Computed values

Tiᵢ in monoclinic HfO₂ in P2₁/c (spin-polarized, total moment 1 μB at charge state +1 and 0 μB at charge state 0) was studied in r2SCAN meta-GGA (remark: the spin is unsure; such energies were too low in their lab check), where its vertical photoionization energy (electron release from charge 0) equals 1.26 eV.

Within DD-r2SCAN, Re_Si in β-Si₃N₄ (total magnetic moment 1 μB for q = -4 and 2 μB for q = -5, metastable configuration at q = -5) (remark: one charge is never the lowest (negative U); an unsure charge correction; such values missed their lab check) is found to have a vertical photoionization energy (electron release from charge -5) of 1.54 eV and a vertical emission energy if radiative (hole capture at charge -5) of 5.41 eV.

Within HISS, Ru on Al's site in alpha-Al2O3 in R-3c (net spin 1 μB at charge -4 and 0 μB at charge -5) (remark: one charge is never the lowest (negative U); an unsure charge correction; such values missed their lab check) is found to have a vertical photoionization energy (electron release from charge -5) of 2.45 eV and a vertical emission energy if radiative (hole capture at charge -5) of 7.00 eV.

Te_O in monoclinic ZrO₂ (O site with Zr coordination number 4 and average bond distance 2.21 Å, supercell moment 1 μB for charge +5, 0 μB for charge +4, metastable atomic arrangement for charge +5) was studied in HSE06 hybrid DFT (remark: it has rearranged away from the named sites; one charge is never the lowest (negative U); an unsure charge correction; the host also self-traps holes; such energies were too low in their lab check), where its vertical photoionization energy (hole release from charge +5) equals 1.92 eV.

Within DD-r2SCAN, Gaᵢ in ZnGaInO₄ in P2/m (cation-ordered cell, M = 0 μB at charge +3, M = 1 μB at charge +2, metastable structure in charge state +3) (remark: the same atoms are lower as another defect; one charge is never the lowest (negative U); such values missed their lab check) is found to have a vertical photoionization energy (electron release from charge +2) of 2.06 eV and a vertical emission energy if radiative (hole capture at charge +2) of 2.03 eV.

Within HISS, Re_Si in α-quartz SiO₂ (total magnetic moment 4 μB for q = -1 and 3 μB for q = -2, metastable configuration at q = -2) (remark: the spin is unsure; a lower electronic state was found; such values missed their lab check) is found to have a vertical photoionization energy (electron release from charge -2) of 3.67 eV and a vertical emission energy if radiative (hole capture at charge -2) of 5.30 eV.

Within HSE06 hybrid DFT, Cu on In's site in bixbyite In2O3 in Ia-3 (on the In site with 6 O neighbours at a mean 2.18 Å, net spin 2 μB at charge 0 and 1 μB at charge -1, in a metastable form at charge -1) (remark: such energies were too low in their lab check) is found to have a vertical photoionization energy (electron release from charge -1) of 1.78 eV.

Vac_O in ZrHfO₄ in Pc (O site, CN = 2 Hf + 2 Zr, ⟨d⟩ = 2.19 Å, M = 0 μB (q = 0) and 1 μB (q = -1), metastable geometry for q = 0) was studied in HISS (remark: such values missed their lab check), where its vertical photoionization energy (electron release from charge -1) equals 1.61 eV.